| Crystal | Symmetry | System | Theory | Remark | Highest-frequency Γ mode without LO–TO splitting [cm⁻¹] |
|---|---|---|---|---|---|
| Ga4Al2As5Sb | Pm | - | DFT (PBEsol) | without LO-TO splitting | 367 |
| Mn3Ge | Pm-3m | - | PET-OMat-S (machine-learned potential) | without LO-TO splitting | 306 |
| Al2NP | P-4m2 | with the lattice vectors of Ga2NP | MACE-MPA-0 (machine-learned potential) | without LO-TO splitting | 454 |
| SrCl2 | Pnnm | with the lattice vectors of CaCl2 | DFT (PBEsol) | without LO-TO splitting | 261 |